Simulation summary

formula	symmetry	case	theory	TC (energy-mapping method) [K]
SrLa7Cr4Ru4O24	P1	transition: Curie	r2SCAN fit to orders, Monte Carlo	245